Computed values

Ir₃Co, (100) thin film, about 8 Å thick, with Fe for the outermost Co / DFT-PBEsol / computed band-gap energy 0.00 eV
Hf2CoN2 [I4/mmm], (001) surface, 17.4 Å film / DFT-PBEsol / computed band-gap energy 0.00 eV